First-principles data

reaction NiCp(NO)* → Ni(NO)* + (Cp)* on Ni-terminated δ-Ni2Si(100) (axes b < a < c) precovered with 7.6 H per nm², cell cross-section 1.05 nm^2
functional: rev-vdW-DF2
remark: this method missed its lab check on clean surfaces' barriers; the barrier may be too high, as the path starts above the reactants' lowest state; the layer rearranges into a higher form than its reference, and a lower one may exist
ETS relative to the gas-phase reactant: -0.82 eV

reaction Rh(C2H4)2(Cp)* → Rh(cyclo[CCHCHCHCH])(C2H4)2* + H* on Rh(211) precovered with 1.7 (Cp) per nm², cell cross-section 1.78 nm^2
functional: r2SCAN+rVV10//rev-vdW-DF2
remark: the same calculation in rev-vdW-DF2 missed its lab check on clean surfaces' barriers; the layer rearranges into a higher form than its reference, and a lower one may exist; the search may have missed a lower arrangement of the layer; the slab's lower magnetic state isn't used
ETS relative to the gas-phase reactant: -2.50 eV

reaction Ni(iPr-amd)2* → Ni(iPr-amd)* + iPr-amd* on Al/Ni-terminated NiAl(110) precovered with 1.8 CH3CH(CH2)CH3 per nm², 1.64 nm² cell, iPr-amd: N,N'-diisopropylacetamidinate
functional: optB88-vdW//rev-vdW-DF2
remark: the same calculation in rev-vdW-DF2 missed its lab check on clean surfaces' barriers; the barrier may be far too high, as the path may not begin at the reactant's lowest pose; the surface itself rearranges; the layer rearranges into a higher form than its reference, and a lower one may exist; any barrier to entering the layer is left out
ETS relative to the gas-phase reactant: -0.81 eV

reaction RuCl2(CO)3* → RuCl2(CO)2* + CO* on Ru/Si-terminated CsCl-type RuSi(110) precovered with 5.1 Cl per nm², cell cross-section 0.97 nm^2
functional: r2SCAN+rVV10//rev-vdW-DF2
remark: the same calculation in rev-vdW-DF2 missed its lab check on clean surfaces' barriers; the saddle has no imaginary mode on a rigid slab; the layer rearranges into a higher form than its reference, and a lower one may exist
ETS relative to the gas-phase reactant: -1.40 eV
ΔEa,app (covered − clean), with gas-phase reference states: 1.49 eV

reaction Ni(EtCp)2* → Ni(EtCp)* + (EtCp)* on Ni/Si-terminated NiSi(111) precovered with 1.3 (EtCp) per nm², cell cross-section 1.54 nm^2
functional: optB88-vdW//rev-vdW-DF2
remark: the same calculation in rev-vdW-DF2 missed its lab check on clean surfaces' barriers; any barrier to entering the layer is left out; DFT didn't follow the whole path
ETS relative to the gas-phase reactant: -0.93 eV

breakdown of SiCl2(CH3)2 already adsorbed on copper (111) into SiCl2CH3* and CH3*
functional: RPBE//rev-vdW-DF2
ETS relative to the gas-phase reactant: 3.07 eV

the reaction RuCp2* → Ru(Cp)* + (Cp)* on Ru(0001) precovered with 3.8 CO per nm², 1.59 nm² cell
functional: RPBE//rev-vdW-DF2
remark: any barrier to entering the layer is left out; the saddle is mainly another motion than the bond's breaking
ETS relative to the gas-phase reactant: 1.94 eV

the reaction Mo(CH2CHCH2)Cp(CO)2* → Mo(CH2CHCH2)(CO)2* + (Cp)* on Mo(110) precovered with 11.4 O per nm², 1.75 nm² cell
functional: RPBE//rev-vdW-DF2
remark: the layer has a lower arrangement that the search missed; the layer rearranges into a higher form than its reference, and a lower one may exist; a lower path may have been missed; only an estimate, as no saddle converged; DFT didn't follow the whole path
ETS relative to the gas-phase reactant: 4.70 eV

reaction Ir(CH2CHCHCH2)(Cp)* → Ir(CH2CHCHCH2)* + (Cp)* on Ir(111) precovered with 1.9 (Cp) per nm², cell cross-section 1.61 nm^2
functional: rev-vdW-DF2
remark: this method missed its lab check on clean surfaces' barriers; the layer has a lower arrangement that the search missed; any barrier to entering the layer is left out; DFT didn't follow the whole path
ETS relative to the gas-phase reactant: 0.18 eV

reaction PtCl2(CO)2* → PtCl2(CO)* + CO* on Si-terminated PtSi(011) (axes b < a < c) precovered with 5.7 I per nm², cell cross-section 1.58 nm^2
functional: RPBE//rev-vdW-DF2
remark: the surface itself rearranges; the layer rearranges into a higher form than its reference, and a lower one may exist; getting through the layer probably has a higher barrier; only an estimate, as no saddle converged
ETS relative to the gas-phase reactant: 2.95 eV

the reaction AlI3* → AlI2* + I* on Al-terminated θ-CuAl2(001) precovered with 8.2 Cl per nm², 1.46 nm² cell
functional: optB88-vdW//rev-vdW-DF2
remark: the same calculation in rev-vdW-DF2 missed its lab check on clean surfaces' barriers; the surface itself rearranges; the layer rearranges into a higher form than its reference, and a lower one may exist; any barrier to entering the layer is left out
ETS relative to the gas-phase reactant: -0.29 eV

the reaction Ti(N(CH3)2)2Cl2* → Ti(N(CH3)2)Cl2* + N(CH3)2* on Si-terminated C54-TiSi2(111) precovered with 7.3 CH3 per nm², 1.36 nm² cell
functional: RPBE//rev-vdW-DF2
remark: the layer has a lower arrangement that the search missed; the surface itself rearranges; counts from the reactant's rearranged layer; the top may be too high, as its layer is in a higher form than the reactant's; may include a further rebuilding of the surface; a lower path, on which other bonds change too, may exist
ETS relative to the gas-phase reactant: 6.13 eV

MoOBr2–O bond-breaking step MoO2Br2* → MoOBr2* + O* on Si-terminated t-MoSi2(112) with 4.0 N(CH3)2 nm⁻² preadsorbed, cell cross-section 1.24 nm^2
functional: r2SCAN+rVV10//rev-vdW-DF2
remark: the same calculation in rev-vdW-DF2 missed its lab check on clean surfaces' barriers; the surface itself rearranges; any barrier to entering the layer is left out
ETS relative to the gas-phase reactant: -2.89 eV

the reaction Co(iPr-amd)2* → Co(CH3CH(CH2)NC(CH3)NCH(CH3)CH3)(iPr-amd)* + H* on Co/Si-terminated CoSi(100) precovered with 2.6 CH3 per nm², 1.56 nm² cell, iPr-amd: N,N'-diisopropylacetamidinate
functional: RPBE//rev-vdW-DF2
remark: may be bound too weakly, as this method favours another spin
ETS relative to the gas-phase reactant: 2.44 eV

reaction ScCp3* → ScCp2* + (Cp)* on Al/Sc-terminated Al3Sc(111) precovered with 6.9 H per nm², cell cross-section 2.03 nm^2
functional: RPBE//rev-vdW-DF2
remark: the surface itself rearranges; the search may have missed a lower arrangement of the layer; any barrier to entering the layer is left out; only an estimate, as no saddle converged
ETS relative to the gas-phase reactant: 0.75 eV

the reaction Al(N(CH3)2)3* → Al(N(CH3)2)2* + N(CH3)2* on Al-terminated RuAl(100) precovered with 14.9 Al per nm², 1.61 nm² cell
functional: r2SCAN+rVV10//rev-vdW-DF2
remark: the same calculation in rev-vdW-DF2 missed its lab check on clean surfaces' barriers; the layer is metastable
ETS relative to the gas-phase reactant: -1.73 eV
ΔEa,app (covered − clean), with gas-phase reference states: 0.46 eV